Simulation summary

According to DD-PBE0 on HSE06 geometries, Cl on O's site next to interstitial H in monoclinic ZrO2 (P21/c) (charge -1, spin 1/2, on the O site with 3 Zr at a mean 2.09 Å, about C1 symmetry, nucleus: Zr with 6 O at 2.04 to 2.38 Å, 1 H at 2.11 Å and 1 Cl at 2.73 Å, 3.56 Å from the atom with the most spin) (remark: hardly checked against measurements for such a metal; the orbital term is left out, and may be large; the isotropic part lacks core polarization) has a b(⁹¹Zr) (axial hf coupling, A∥ = a + 2b) of 0.66 MHz.